First-principles data

formula & space group & case & theory & result & measured \\
\hline
Cu2SiS3 & - & (010) film, about 11 Å thick (on the ordered crystal's own axes) & rev-vdW-DF2 & calculated direct band gap 0.412 eV & - \\
LiNbO3-type magnesium titanium trioxide & R3c & tungsten incorporated on the magnesium sublattice (W$_\text{Mg}$), 1 in 8 & DFT-r2SCAN & calculated widest band gap in the vicinity of the Fermi level 2.899 eV; calculated E$_{LUMO}$ − E$_{HOMO}$ 0.493 eV & undoped MgTiO3 (R-3): band gap = 3.7 eV (298 K) \\
Mo2Cr & P-3m1 & - & SOGGA & E$_{form}$ 0.09 eV atom⁻¹ & - \\
ZrNi$_2$Si$_2$ & I4/mmm & iron incorporated on the silicon sublattice (Fe$_\text{Si}$), 1 in 10 & HSE12 & DOS near E$_F$ (about ±0.4 eV) 0.254 states/eV per atom; degree of spin polarisation around E$_F$ -3.67 %; total spin magnetic moment of the cell 9.38 μB; largest on-site spin moment 3.377 μB & - \\